Q: What does r2SCAN + Kubo-Greenwood on PBEsol geometries give for randomly distributed substitutional P on Co sites in Co (P63/mmc, hexagonal) (12.0 per 100 lattice sites, begun with parallel moments, atoms at rest, averaged over directions) (remark: not checked against measurements; this functional tends to overestimate metals' moments)?
A: The spin-resolved residual resistivity for spin aligned with the starting magnetization is 140 uOhm cm and the residual resistivity ρ_↓ of the spin channel antiparallel to the initial magnetic moments is 280 uOhm cm.